Simulation summary

* Rh (Fm-3m), Ar on Rh's site at the 1/2⟨110⟩ edge dislocation, Burgers vector 1/2⟨110⟩, line along ⟨112⟩, glide plane (111), one defect per 9.3 Å of line: GGA-PBEsol nearest-neighbor distance of Ar at the dislocation core 2.62 Å, Löwdin Q(Ar), core site 0.28 e, core-centre distance of the minimum-energy site 3.1 Å, excess Voronoi cell volume at its preferred segregation site in the solute-free core 6.7 %
* C_O with added H near the a-HfO2/a-InGaZnO4 interface, a-InGaZnO4 side of interface 2, d = 1.0 Å: HSE06 hybrid DFT (remark: one site in one model; not checked against measurements) hydrogen binding energy (positive when bound, relative to the free atom) for a charge-conserving reaction at q = 0 2.33 eV, hydrogen binding energy (positive when bound, relative to the free atom) for a charge-conserving reaction at q = -1 3.64 eV
* Ir self-diffusion along the coincidence interface of Ir(111) with Ti-terminated TiN(111), matched at 16:13 surface cells, rotated by 13.9°, TiN strained by 0.8% and 0.8%: RPBE (remark: the same calculation in r2SCAN missed its lab check; an idealized interface; metastable, as the host can rebuild around the defect) V_Ir migration barrier along [-101] 2.16 eV, V_Ir migration barrier along [1-21] 2.16 eV
* an SnS-type monolayer of PbGeSSe (Ge and Se above, Pb and S below), in a form that is relaxed from a start with the two planes slid opposite ways, and the metals close together between the chalcogens, on the polar form's lattice: r2SCAN+rVV10 (remark: not checked against measurements) energy relative to the polar phase 353.67 meV per 4-atom cell